First-principles data

Compound, Symmetry, System, Theory, Surface energy σ [J/m2]
Rb2NaRuF6, Fm-3m, "(110)-oriented surface, 9.0 Å thick layer", SevenNet-0 (machine-learned potential), 0.37